Calculated properties

We ran PBE on a (11-20) slab of Ni2AsI (ca. 8 Å thick, in the ordered crystal's own setting, outermost I sites occupied by Cl) and found that its near-Fermi-level density of states (DOS, window half-width ≈ 0.2 eV) is 0.776 states/eV per atom.

We ran PET-MAD-S 1.6 (machine-learned potential) on WMoS3O [#38] (remark: doubtful: the cell and its end members may not have kept one structure) and found that its E_mix (ref. WMoO4 and WMoS4, both Cmmm) is 106.9 meV atom⁻¹.

We ran r2SCAN on a neutral Ag antisite on the Al site (next to 3 Ag and 9 Al) in AgAl6 [#12] (28-atom supercell) and found that its near-Fermi-level density of states (DOS, window half-width ≈ 0.4 eV) is 0.385 states/eV per atom.

When Li2Mn3NbO8 [C2/m] is calculated with PBE, the max. atomic spin moment ms is 3.542 μ_B.

When zinc telluride [#186] is calculated with HSE06@PBE (remark: doubtful: the k-mesh, or the interpolation on it, may be too coarse), the calculated VBM–CBM gap is 2.24 eV. As measured, ZnTe (sphalerite, F-43m) has a band gap of 2.2 eV.

We ran PBEsol on a neutral Ir antisite on the Y site in C15 YIr2 (24-atom supercell, Y-rich conditions) and found that its formation enthalpy is 5.01 eV.

When the (100) surface of alpha-cristobalite SiO2 [P41212] (5.1 Å film) is calculated with Tersoff (force field), the surface energy σ is 2.39 J m⁻². Experimentally, SiO2 (amorphous) has a mean surface energy of 0.259 J/m² (296 K, heat of solution).

When a neutral Mo vacancy (site 2 of 3) in WMo3S8 [Pmm2] (24-atom cell) is calculated with rev-vdW-DF2 (remark: doubtful: the moment doesn't fit the electron count, so bands are partly filled on this k-mesh), the total spin magnetic moment of the cell is 1.809 μ_B and the max. atomic spin moment ms is 0.249 μ_B.

We ran PBE on ordered Sn0.5Si1.5GeC [#6] and found that its E_form is 0.35 eV atom⁻¹.

We ran PBE on the (100) surface of PNbS4 [I-4] (8.4 Å film) (remark: doubtful: the cells may differ in a second way, such as a distortion that only some of them made, so their differences needn't come from the stated change) and found that its calculated VBM–CBM gap is 0.55 eV.

We ran vdW-DF-C09 on a two-dimensional crystal of NbMoS4 [#12] (2 layers thick) and found that its cleavage energy is 0.57 J m⁻².

We ran PBE on Co2ZrSi2 [#139] and found that its E_form is -0.79 eV atom⁻¹.